Computed values

hydroxyl-covered MgO(111) bearing 13.1 bridge-bonded OH per nm², C atom (bonded to 2 H, C and Zn; one of 2 alike) of intact adsorbed ZnEt2, adsorption density 1.09 nm⁻² by r2SCAN ΔSCF on r2SCAN+rVV10 geometries (remark: not checked against measurements) → CLS of C 1s relative to C bonded to 2 H, C and Zn in diethylzinc vapour -2.70 eV, C 1s core-level binding energy shift, initial-state term, relative to C bonded to 2 H, C and Zn in diethylzinc vapor -1.79 eV, final-state (screening) part of the C 1s shift (relative to C bonded to 2 H, C and Zn in gaseous ZnEt2) -0.91 eV
clean Cu(100), C atom (bonded to O and Mo; one of 4 alike) of intact adsorbed Mo(CO)6, adsorption density 0.99 nm⁻² by PBEsol ΔSCF on r2SCAN+rVV10 geometries (remark: not checked against measurements; at best metastable, as a reacted form is lower) → C 1s core-level shift (work function of the adsorbate-free surface added) with respect to C bound to O and Mo in gaseous molybdenum hexacarbonyl -2.52 eV
clean W(110), C atom (bonded to H and 2 C, and to W of the surface) of intact adsorbed Ru(EtCp)2, adsorption density 0.88 nm⁻² by PBEsol ΔSCF on r2SCAN+rVV10 geometries (remark: not checked against measurements; partly dissociated, with a bond stretched by over 18%) → E_B(C 1s) + Φ(adsorbate-free surface) − E_B(C 1s of C bonded to H, 2 C and Ru in gaseous Ru(EtCp)2, heavy neighbors at 1.43, 1.43 and 2.18 Å) -1.13 eV
amorphous HfO2 with 6.7 F per nm², C atom (bonded to 3 H and O) of intact adsorbed MeOH, coverage 0.84 per nm² by HSE06 ΔSCF on r2SCAN+rVV10 geometries (remark: not checked against measurements; one small patch, and a learned potential made the glass; the surface is metastable, as it has a lower form; a bond of the surface opens) → shift in carbon 1s binding energy from that of C bonded to 3 H and O in methanol vapor 0.21 eV
OH-terminated α-cristobalite SiO2(101) bearing 4.9 single Si–OH groups per square nanometer, C atom (in C2H7GaN; bonded to 2 H, C and Ga) of the adsorbed product of the step O-GaEt2* + NH3 → O-GaEt(NH2)* + C2H6 (earlier: GaEt3 binds at O-H and loses Et as C2H6), adsorption density 0.61 nm⁻² by r2SCAN ΔSCF on r2SCAN+rVV10 geometries (remark: not checked against measurements; the product may have lower forms) → CLS of C 1s relative to C bonded to 2 H, C and Ga in triethylgallium vapour 0.46 eV, ΔE_i for C 1s relative to C bonded to 2 H, C and Ga in gaseous GaEt3 0.96 eV, final-state (screening) part of the C 1s shift (relative to C bonded to 2 H, C and Ga in gaseous GaEt3) -0.50 eV
bare Si0.5Ge0.5(100), with buckled dimers (p(2×2)), C atom (in CH3; bonded to 3 H, and to Si of the surface) of reacted AlMe2Cl (split into CH3AlCl (on Ge and Si) and CH3 (on Si)), coverage 0.82 per nm² by PBEsol ΔSCF on r2SCAN+rVV10 geometries (remark: not checked against measurements; one random arrangement of the alloy; other products may be lower) → C 1s core-level shift with respect to C bound to 3 H and Al in gaseous dimethylaluminum chloride -1.17 eV
(2×1)-reconstructed Si(100) surface with each dimer atom capped by one H, C atom (in C4H10O2Sb; bonded to 3 H and C; one of 2 alike) of the adsorbed product of the step Si-H* + Sb(OEt)3 → Si-Sb(OEt)2* + EtOH, adsorption density 0.85 nm⁻² by HSE06 ΔSCF on r2SCAN+rVV10 geometries (remark: not checked against measurements; the product may have lower forms; less sure, as electrons probably drifted into a level that the hole pulls down) → core-level C 1s binding-energy shift (relative to C bonded to 3 H and C in gaseous Sb(OEt)3) -1.04 eV
hydroxylated wurtzite ZnO(0001), with 5.6 bridging OH per nm², C atom (in C10H14InO4; bonded to O and 2 C; one of 4 alike) of the adsorbed product of the step O-H* + In(acac)3 → O-In(acac)2* + Hacac, coverage 0.92 per nm² by r2SCAN ΔSCF on r2SCAN+rVV10 geometries (remark: not checked against measurements; the slab has an unscreened polarization field; the product may have lower forms; less sure, as electrons probably drifted into a level that the hole pulls down) → core-level C 1s binding-energy shift (relative to C bonded to O and 2 C in gaseous In(acac)3) -1.67 eV, final-state (screening) part of the C 1s shift (relative to C bonded to O and 2 C in gaseous In(acac)3) -1.07 eV